Simulation summary

Al₃In₄P₂As₅ [P1] was studied in DFT-r2SCAN, where its cell parameter a equals 4.133 Å, its lattice parameter b equals 7.169 Å and its c equals 12.45 Å.
Within DFT-r2SCAN, niobium osmium antimonide (NbOsSb) [F4̄3m] is found to have a cell parameter a of 6.200 Å.
Indium incorporated on the aluminum sublattice in calcium aluminum arsenide (Ca₃Al₂As₄) [C2/c] (1 in 8) was studied in DFT-r2SCAN, where its cell parameter a equals 13.01 Å, its lattice parameter b equals 10.15 Å, its c equals 6.678 Å, its mean dopant–neighbour distance over the 4 closest atoms equals 2.621 Å and its ΔV_atom/V_atom equals 1.263 %.
hafnium titanium telluride (Hf₂TiTe₆) [P3̄m1] was studied in r²SCAN+D3(BJ), where its cell parameter a equals 3.909 Å and its c equals 20.02 Å.
Within DFT-r2SCAN, Pt substituting for Ni in RhNiSi2 [P4mm] (1 in 8) is found to have a cell parameter a of 3.202 Å, a c of 4.917 Å, a mean dopant–neighbour distance over the 10 closest atoms of 2.651 Å and a ΔV_atom/V_atom of 1.709 %.
Cadmium incorporated on the silicon sublattice in wurtz-stannite ZnCu₂SiS₄ (1 in 4) was studied in DFT-r2SCAN, where its cell parameter a equals 7.376 Å, its lattice parameter b equals 6.474 Å, its c equals 6.180 Å, its mean dopant–neighbour distance over the 4 closest atoms equals 2.474 Å and its ΔV_atom/V_atom equals 2.950 %.
intermetallic CrCo₂Zn₂ [I4/mmm] was studied in DFT-r2SCAN, where its cell parameter a equals 2.583 Å and its c equals 17.31 Å.
In substituting for Al in Ta5Al3C [P-31m] (1 in 18) was studied in DFT-r2SCAN, where its cell parameter a equals 7.787 Å, its c equals 5.320 Å, its mean dopant–neighbour distance over the 11 closest atoms equals 2.886 Å and its ΔV_atom/V_atom equals 0.678 %.
Ga₄In₃AsSb₆ [P1] was studied in DFT-r2SCAN, where its cell parameter a equals 4.418 Å, its lattice parameter b equals 7.641 Å and its c equals 13.28 Å.
Tin incorporated on the thallium sublattice in rubidium sodium thallium fluoride (Rb₂NaTlF₆) [Fm3̄m] (1 in 4) was studied in DFT-r2SCAN, where its cell parameter a equals 8.825 Å, its mean dopant–neighbour distance over the 6 closest atoms equals 1.980 Å and its ΔV_atom/V_atom equals 1.040 %.
Zinc incorporated on the nickel sublattice in nickel chromium sulfide (NiCr₂S₄) [I4₁/amd] (1 in 4) was studied in DFT-PBEsol (remark: doubtful), where its cell parameter a equals 6.797 Å, its c equals 9.615 Å, its mean dopant–neighbour distance over the 4 closest atoms equals 2.278 Å and its ΔV_atom/V_atom equals 2.250 %.
Within DFT-r2SCAN, intermetallic FeNiZn₂ [P4/mmm] is found to have a cell parameter a of 2.613 Å and a c of 7.098 Å.